[r2SCAN+DMFT on the frontier bands at 600 K, paramagnetic] Sr2HfNbO6 (P2_1/c), bands: r2scan, kelvin: 600: single-axis long-lived local moment of the paramagnetic phase with the frontier bands treated in DMFT = 1 μB
[r2SCAN+DMFT on the frontier bands at 600 K, paramagnetic] V2O3 (C2/c), bands: r2scan, kelvin: 600: single-axis long-lived local moment of the paramagnetic phase with the frontier bands treated in DMFT = 1.9 μB
[r2SCAN+DMFT on the frontier bands at 600 K, paramagnetic] perovskite YRuO3, bands: r2scan, kelvin: 600: single-axis long-lived local moment of the paramagnetic phase with the frontier bands treated in DMFT = 0.9 μB